[MS2] cubic HfO2 [Fm-3m]: directional harmonic mean hole mass ⟨1/mh*⟩⁻¹ = 0.702 mₑ
[rSCAN] Li2TaNbO6 [C2], uniaxially strained by +3% along [001], zero transverse strain (remark: doubtful): directional harmonic mean hole mass ⟨1/mh*⟩⁻¹ = 1.648 mₑ
[LDA] Si2CO6 [C222] (remark: doubtful): directional harmonic mean hole mass ⟨1/mh*⟩⁻¹ = 2.199 mₑ
[rSCAN] gallium phosphate [I-4] (remark: doubtful): directional harmonic mean hole mass ⟨1/mh*⟩⁻¹ = 4.615 mₑ